First-principles data

| formula | symmetry | system | method | remark | result | experiment |
|---|---|---|---|---|---|---|
| zinc hafnium tin oxide (Zn$_{2}$HfSnO$_{6}$) | No. 14 | (010) face, 8.0 Å thick film | MACE-MPA-0 (machine-learned potential) | - | surface energy per unit area 1.04 J/m^2 | - |
| TaInSe2 | P-6m2 | - | PBEsol | - | density of states within about 0.2 eV of the Fermi energy 0.371 states/eV per atom; mean carrier speed at the Fermi energy 4.901 10⁵ m/s | - |
| magnesium scandium aluminum oxide (MgScAlO$_{4}$) | No. 160 | - | PBE | - | a-axis lattice constant 3.267 Å; c 25.07 Å; theoretical density 3.444 g/cc; mean distance to the closest neighbouring atom 1.945 Å; minimum interatomic distance 1.868 Å | - |
| TaSi4C5 | Imm2 | - | GFN1-xTB (tight binding) | - | density of states within about 0.4 eV of the Fermi energy 0.291 states/eV per atom | - |
| gold | - | thin film exposing the (111) face, t ≈ 12 Å, outermost Au atoms replaced with Ni | BLYP | - | density of states within about 0.2 eV of the Fermi energy 1.670 states/eV per atom; DOS spin polarization near E$_{F}$ -78.26 %; highest spin magnetic moment among all atomic sites 0.554 μ_B | - |
| InAlCO (11$\bar{2}$0) surface | No. 156 | 6.8 Å thick film | PBEsol | doubtful | vacuum work function 4.68 eV | - |
| titanium vanadium silicide (TiVSi$_{4}$) | No. 11 | (010) face, 5.3 Å thick film | r2SCAN | - | vacuum work function 4.64 eV | - |
| sodium zinc germanide (Na$_{6}$ZnGe$_{2}$) | No. 12 | (010) face, 10.4 Å thick film | PBEsol | - | density of states within about 0.2 eV of the Fermi energy 0.214 states/eV per atom | - |
| magnesium copper oxide (Mg$_{3}$CuO$_{4}$) | No. 221 | Ga$_{\mathrm{Cu}}$, 1 of 4 replaced | PET-MAD-S 1.6 (machine-learned potential) | - | ΔE$_{sub}$ -2.53 eV | - |
| zinc indium selenide | No. 82 | neutral Vac$_{\mathrm{In}}$ (site 2 of 2), -1% biaxial (001) strain, 35-atom supercell, elemental reference states | r2SCAN | doubtful: it includes the strain energy of another functional's geometry | formation enthalpy 3.87 eV | - |
| HfZrN2Cl2 | - | neutral Hf vacancy in a sheet, 24-atom cell | LDA | doubtful | E$_{vac}$ − E$_{VBM}$ 6.77 eV | - |
| GaAlPSb | R3m | (11-20) surface, 8.2 Å film | PBE | - | computed bandgap 0.92 eV | - |
| TaCo2Ni | R-3m | - | r2SCAN | - | V/N 11.9 Å3/atom | - |
| indium gallium phosphide (In$_{2}$GaP$_{3}$) | No. 156 | neutral Vac$_{\mathrm{P}}$ (next to 1 Ga and 3 In), 24-atom host supercell | B3LYP | doubtful | computed largest E$_{g}$ near the Fermi energy 0.488 eV; total magnetization of the cell 0.500 μ_B; highest spin magnetic moment among all atomic sites 0.061 μ_B | - |
| Sn5SiC6 | P31m | - | HSE06 | - | computed bandgap 2.41 eV | - |
| protactinium antimonide (Pa$_{3}$Sb$_{4}$) | No. 220 | neutral Vac$_{\mathrm{Sb}}$, in the antimony-rich limit, using a cell of 28 atoms | r2SCAN | - | formation enthalpy 2.99 eV | - |
| Na2PdI2Br4 | I4/mmm, #139 | - | PBEsol | - | formation energy from the elements -0.87 eV/atom | - |
| ordered Mg$_{0.5}$Zn$_{0.5}$Se | No. 156 | - | PBE0@PBE | - | computed largest E$_{g}$ near the Fermi energy 3.466 eV; computed energy gap between occupied and unoccupied states 3.466 eV | - |
| RbAu | Pm-3m | Pt substituting for Au, 25% Pt | r2SCAN | doubtful: the moment doesn't fit the electron count, so bands are partly filled on this k-mesh | total magnetization of the cell 0.846 μ_B; highest spin magnetic moment among all atomic sites 0.684 μ_B | - |
| FeOCl-type zirconium nitride bromide | - | atomically thin sheet, 3-layer | r2SCAN+D3(BJ) | - | cleavage energy E$_{cl}$ 0.24 J/m^2 | - |
| zinc-blende GaN | F-43m | (110) surface, 8.0 Å film | LDA | - | electron affinity χ 4.70 eV | GaN (P63mc): electron affinity = 4.11 eV (n-type) |
| intermetallic CoAgAl$_{4}$ | No. 166 | Pd$_{\mathrm{Co}}$, 1 of 4 replaced | r2SCAN | - | ΔE$_{sub}$ -1.22 eV | - |
| silicon nitride | No. 141 | Al$_{\mathrm{Si}}$ (6-fold site), 1 of 12 replaced | PBE | doubtful: the moment doesn't fit the electron count, so bands are partly filled on this k-mesh | total magnetization of the cell 0.503 μ_B; highest spin magnetic moment among all atomic sites 0.062 μ_B | - |
| ruthenium metal | - | thin film exposing the (111) face, t ≈ 13 Å, outermost Ru atoms replaced with Rh | LDA | - | density of states within about 0.2 eV of the Fermi energy 1.142 states/eV per atom | - |